At the LAK with a full core hole on r2SCAN geometries level, an O atom (neighbours Zn at 1.93 Å (which has 5 O), Zn at 1.96 Å (4 O), Zn at 2.13 Å (4 O), In at 2.36 Å (6 O)) in amorphous InGaZnO4 (defect-free, quenched sample 8, 1 eV broadening, energy scale calibrated to ZnO's measured peak) (remark: not checked against measurements; a learned potential made the glass) shows an oxygen K-edge photoabsorption cross section at peak 1 of 3 of 1.17 Mb, a maximum cross-section σ_max of O K-edge absorption peak 2 of 3 of 0.63 Mb and an oxygen K-edge X-ray absorption cross section at peak 3 of 3 of 0.51 Mb.